First-principles data

Q: What does DFT (PBEsol) give for monoclinic intermetallic Co4Ag (C2)?
A: The shortest Co–X distance (X in the first shell) is 2.348 Å and the longest center-to-vertex distance in the Co coordination polyhedron is 2.961 Å.

Task: estimate the DFT (PBEsol) result for Pt2ZnCoO4 (P2/m).
Answer: shortest Co–X distance (X in the first shell) 1.864 Å and longest center-to-vertex distance in the Co coordination polyhedron 1.897 Å

Q: What does DFT (PBEsol) give for monoclinic cobalt nickel silicide Co3NiSi8 (C2/m)?
A: The shortest Co–X distance (X in the first shell) is 2.286 Å and the longest center-to-vertex distance in the Co coordination polyhedron is 2.314 Å.

Q: What does DFT (PBEsol) give for monoclinic iron cobalt boride FeCoB2 (P2_1/m)?
A: The shortest Co–X distance (X in the first shell) is 2.087 Å and the longest center-to-vertex distance in the Co coordination polyhedron is 2.109 Å.

Task: estimate the DFT (PBEsol) result for Zr2Ti2CoPt (C2/m).
Answer: shortest Co–X distance (X in the first shell) 2.540 Å and longest center-to-vertex distance in the Co coordination polyhedron 2.637 Å

Task: estimate the DFT (PBEsol) result for Co6PdNi (Pm).
Answer: shortest Co–X distance (X in the first shell) 2.406 Å and longest center-to-vertex distance in the Co coordination polyhedron 2.577 Å

Q: What does DFT (PBEsol) give for monoclinic cobalt platinum silicide CoPt3Si4 (Pm)?
A: The shortest Co–X distance (X in the first shell) is 2.303 Å and the longest center-to-vertex distance in the Co coordination polyhedron is 2.857 Å.

Q: What does DFT (PBE) give for rhombohedral intermetallic Co2CuAl2 (R-3m) (remark: doubtful)?
A: The shortest Co–X distance (X in the first shell) is 2.459 Å.

Q: What does DFT (PBEsol) give for Co2GeSi (P21)?
A: The shortest Co–X distance (X in the first shell) is 2.304 Å and the longest center-to-vertex distance in the Co coordination polyhedron is 2.791 Å.

Q: What does DFT (PBE) give for monoclinic intermetallic Fe6Co (C2/m)?
A: The shortest Co–X distance (X in the first shell) is 2.454 Å and the longest center-to-vertex distance in the Co coordination polyhedron is 2.462 Å.

Task: estimate the DFT (PBE) result for monoclinic cobalt chromium silicide CoCrSi2 (P2_1).
Answer: shortest Co–X distance (X in the first shell) 2.273 Å and longest center-to-vertex distance in the Co coordination polyhedron 2.868 Å

Q: What does DFT (PBE) give for orthorhombic NiCoGeSi (Pmn2_1) (biaxially strained by -2.4% in the (001) plane) (remark: doubtful)?
A: The shortest Co–X distance (X in the first shell) is 2.321 Å and the longest center-to-vertex distance in the Co coordination polyhedron is 2.840 Å.